DFT results

A sheet of WMoSe4 in Pmmn (5 layers) was studied in MACE-MPA-0+D3(BJ) (machine-learned potential), where its cleavage energy equals 0.51 J/m².